Calculated properties

SnHfSiO6 in P2, uniaxial strain ε = +2% along [010] by PET-OMAD-S (machine-learned potential) → volume 20.0 Å³/atom